DFT results

CaBi₂O(PO₄)₂ (Pnma, no. 62) by DFT (r2SCAN) -> hole effective mass along b 1.1 m_0, mh* (∥ a) 12 m_0
AsTeSe (C2/m, no. 12) by r²SCAN+rVV10 -> hole effective mass along b 0.16 m_0, mh at 5° to the (001) plane normal 0.21 m_0, effective mass of holes at 5° to the a-axis 0.59 m_0
KNa2CrO4 (I222) by r²SCAN+U -> mh* (∥ a) 6.0 m_0, hole eff. mass (c direction) 30 m_0
Tl₃La₂DyTe₆ (C2/m, no. 12) by r²SCAN+rVV10 -> mh at 2° to the (001) plane normal 0.22 m_0, hole mass transverse to that direction 0.31 m_0
C₂₀H₂₄ (R-3, no. 148) by r²SCAN+rVV10 -> in-plane (ab) hole effective mass 16 m_0, hole eff. mass (c direction) 1.5 m_0
Sc₃O₂F₅ (Pnma, no. 62) by DFT (r2SCAN) -> mh* (∥ a) 0.79 m_0, hole eff. mass (c direction) 12 m_0
Na₂CeBr₆ (R-3, no. 148) by r²SCAN+rVV10 -> in-plane (ab) hole effective mass 5.9 m_0, hole eff. mass (c direction) 2.1 m_0
Rb3Cd2FeCl9 (C2/m) by r²SCAN+U+rVV10 -> mh* (∥ a) 21 m_0
NaLuAs₂O₇ (C2, no. 5) by DFT (r2SCAN) -> mh at 2° to the (001) plane normal 4.5 m_0, effective mass of holes at 2° to the a-axis 5.9 m_0, hole effective mass along b 6.4 m_0
Ag₂TiI₆O₁₈ (R-3, no. 148) by DFT (r2SCAN) -> in-plane (ab) hole effective mass 11 m_0, hole eff. mass (c direction) 21 m_0
SrGe2F6 (C2/c) by DFT (r2SCAN) -> hole effective mass along b 4.2 m_0, hole effective mass at 15 degrees from the direction perpendicular to the bc plane 5.2 m_0, hole mass 15° off the c-axis 35 m_0
C₇H₁₀N₆O₈S (P-1, no. 2) by r²SCAN+rVV10 -> hole mass 3° off [101] 18 m_0
Pb5Ti5O14 (P1) by r²SCAN+U -> mh at 9° to the (001) plane normal 1.4 m_0, mh* (12° from b) 2.9 m_0, effective mass of holes at 15° to the a-axis 7.3 m_0
Ca2P2O7 (C2/m) by DFT (r2SCAN) -> hole effective mass along b 2.1 m_0, out-of-plane hole effective mass (⊥ ab) 2.2 m_0, mh* (∥ a) 10 m_0
LaBiS₃ (P2₁/m, no. 11) by r²SCAN+rVV10 -> hole mass 11° off the c-axis 0.71 m_0, hole effective mass along b 1.3 m_0, hole effective mass at 11 degrees from the direction perpendicular to the bc plane 6.2 m_0
C11H16O2S5 (P21) by r²SCAN+rVV10 -> mh at 10° to the (001) plane normal 6.5 m_0, hole effective mass along b 7.3 m_0, effective mass of holes at 10° to the a-axis 23 m_0
Ba6Nb2O11 (P1) by DFT (r2SCAN) -> mh* (27° from b) 5.6 m_0, hole effective mass at 28 degrees from the direction perpendicular to the bc plane 9.6 m_0
C₁₅H₁₄F₂N₂Si (P-1, no. 2) by r²SCAN+rVV10 -> effective mass of holes at 5° to the a-axis 9.3 m_0, hole mass 8° off [01−1] 14 m_0, hole mass 16° off [011] 44 m_0
C8H10 (P21/c) by r²SCAN+rVV10 -> hole mass 2° off the c-axis 4.0 m_0, hole effective mass along b 26 m_0, hole effective mass at 2 degrees from the direction perpendicular to the bc plane 31 m_0
C₁₂H₁₂CdI₂N₆ (P-1, no. 2) by r²SCAN+rVV10 -> mh* (∥ a) 0.28 m_0, hole mass 21° off [01−1] 33 m_0
AlGeS (R-3m, no. 166) by r²SCAN+rVV10 -> in-plane (ab) hole effective mass 0.26 m_0
C₁₇H₁₇NO₂S (P2₁, no. 4) by r²SCAN+rVV10 -> mh* (∥ a) 20 m_0, hole effective mass along b 43 m_0
Ra₂AsCl (R-3m, no. 166) by r²SCAN+rVV10 -> in-plane (ab) hole effective mass 3.5 m_0, hole eff. mass (c direction) 14 m_0
stannite CuZn₂GaSe₄ by DFT (r2SCAN) -> in-plane (ab) hole effective mass 0.85 m_0, hole eff. mass (c direction) 0.76 m_0